Computed values

Q: What does r2SCAN meta-GGA give for MgZn3SSe3 [P3m1, #156]?
A: The average volume per atom is 22.7 Å3/atom.